Formula, Symmetry, System, Functional, Remark, Result
tetragonal Ni5Cu2Sn, "I4/mmm, tetragonal", -, SevenNet-0 (machine-learned potential), -, Voigt–Reuss–Hill shear modulus 55.12 GPa; E_VRH 149.7 GPa; stiffness matrix element C11 229.8 GPa; stiffness matrix element C12 140.3 GPa; stiffness matrix element C13 157.7 GPa; stiffness matrix element C33 213.3 GPa
tetragonal Pt3Ge, "I4/mcm, tetragonal", 3 GPa, MACE-MPA-0 (machine-learned potential), -, volume per atom 15.3 Å3/atom
orthorhombic FeCoPd2, "Pmmm, orthorhombic", -, SevenNet-l3i5 (machine-learned potential), -, volume per atom 13.4 Å3/atom
IrBO3, R-3c, -, r2SCAN, doubtful, hole eff. mass (directional harmonic avg.) 3.287 m₀
orthorhombic Ga4AlSb2As3, "Imm2, orthorhombic", -, PBEsol, -, volume per atom 25.1 Å3/atom
tetragonal TiTa4Fe5, "P4/mmm, tetragonal", +2.4% biaxial strain parallel to (001), mBEEF, doubtful, magnetic moment per atom 0.43 Bohr magnetons per atom
monoclinic In2Al4AsPSb4, "Cm, monoclinic", +3.38% shear deformation between [001] and [010], r2SCAN, -, average nearest-neighbor distance 2.600 Å; smallest first-neighbour distance of aluminum 2.513 Å; longest Al bond length in the first coordination shell 2.680 Å
tetragonal Hf3FeIr2, "P4/mmm, tetragonal", using the Hf3FeCo2 cell parameters, PBEsol+DMFT, -, highest long-lived on-site d-electron moment in the paramagnetic (PM) phase 0.596 Bohr magnetons; instantaneous d-shell moment (maximum over sites) 1.718 Bohr magnetons; quasiparticle mass renormalisation 1.403